First-principles data

## TiNbO4 in Pmma, (100) surface, 7.8 Å film
DFT (r2SCAN) results
mean density of states in a window of roughly ±0.2 eV centred on EF: 0.171 states/eV per atom
spin polarization near EF: 99.63 %
maximum local spin moment: 0.471 μB